First-principles data

Crystal, Space group, Case, Theory, Remark, Formation energy [eV per atom]
Zr4Ni2N, Fd-3m, -, r2SCAN meta-GGA, -, -0.87
In3Al3As5P, Cm, -, PET-OMAD-S (machine-learned potential), -, -0.31
Y2AlSnGe2, C2/m, -, GGA-PBEsol, doubtful: it includes the strain energy of another functional's geometry, -0.65
NaLiNb2O6, R3, -, revPBE, doubtful: it includes the strain energy of another functional's geometry, -2.46
Al4BP5, Cm, -, r2SCAN meta-GGA, -, -0.57
Bi2BrI5, -, two-dimensional structure, PET-MAD-S 1.6+D3(BJ) (machine-learned potential), -, -0.76
Pt3SeS5, -, two-dimensional structure, PET-MAD-S 1.6 (machine-learned potential), -, -0.46
TaMoSe4, P-3m1, -, DFT-LDA, doubtful: it includes the strain energy of another functional's geometry, -0.75
HfZr2N3, Immm, -, GGA-PBE, -, -1.76
Fe5Co2Ni3, P4/mmm, -, AM05, -, 0.00
Ga2SeS, P3m1, -, PET-OMAD-S+D3(BJ) (machine-learned potential), -, -0.62
NaLi5, P-3m1, -, LAK, doubtful: it includes the strain energy of another functional's geometry, 0.03